First-principles data

* tetragonal Sc2LiGa in I4/mmm, No. 139: r2SCAN+rVV10 density of electronic states g(E) within roughly 0.4 eV on either side of the Fermi level 0.744 states/eV per atom
* tetragonal ScTa2Fe3 in P4/mmm, No. 123: r2SCAN+rVV10 density of electronic states g(E) within roughly 0.4 eV on either side of the Fermi level 0.590 states/eV per atom, spin polarisation of the electronic states near the Fermi level 45.42 %, largest single-site spin moment (m_max) 1.298 μ_B
* triclinic HfNb3AuIn in P1, No. 1: r2SCAN density of electronic states g(E) within roughly 0.4 eV on either side of the Fermi level 0.737 states/eV per atom
* tetragonal Ti3WAl2 in P4/mmm, No. 123: HSE12s density of electronic states g(E) within roughly 0.4 eV on either side of the Fermi level 0.452 states/eV per atom